Computed values

Calculations on SnGe₃P₄ (No. 12) with rev-vdW-DF2 yield a volume of 23.0 Å³ per atom.
Calculations on Rb₂SeI₆ (No. 225) with HSEsol yield a volume of 39.8 Å³ per atom.
Calculations on Fr₂TeCl₆ (No. 225) with HSE06 yield an energy of formation of -1.33 eV per atom.
With PBEsol, we obtain for GaAsO₄ (No. 20) an energy of formation of -1.54 eV per atom. As measured, GaAsO4 (P3121) has a formation enthalpy of -240.6 kcal/mol (298 K).